DFT results

## a regular Sn-Al bond with added 2 H near the interface of amorphous Al2O3 on SnO(001), 0.7 Å into the SnO from interface 1
r2SCAN+rVV10 results
remark: one site in one model; shallow levels aren't counted; the passivant doesn't stay bonded at the defect; the defect moves or rebonds away from this site
stable charge state q for E<sub>F</sub> anywhere in the SnO band gap: 2 e